At the r2SCAN+U level, CaVSi2O6 in C2/c, no. 15 shows an electron effective mass of 0.47 m_0.
According to r2SCAN+rVV10, potassium lanthanum cerium telluride (K4La3CeTe8) in R-3m, no. 166 has an electron effective mass of 16.00 m_0.
At the r2SCAN level, BaPa2N4 in Fd-3m shows an electron effective mass of 1.50 m_0.
At the r2SCAN level, bismuth arsenate (BiAsO4) in Cmcm, no. 63 shows an electron effective mass of 0.79 m_0.
According to r2SCAN, ScSe2 in C2/m has an electron effective mass of 0.51 m_0.
According to r2SCAN+U, manganese zirconium oxide (MnZrO3) in R-3, no. 148 has an electron effective mass of 2.60 m_0.
At the r2SCAN level, Sr2Cu2S3 in C2/m shows an electron effective mass of 0.34 m_0.
At the HSE06 level, 9M-barium iridate shows an electron effective mass of 3.90 m_0.